Sr3SnS4(102) surface in #47; r2SCAN+rVV10; ionization potential: 3.69 eV
zinc aluminum telluride in #82; derived from HSE06, and from the study of doping limits (r2SCAN, against HSE06's band edges); span between the two doping limits: 1.36 eV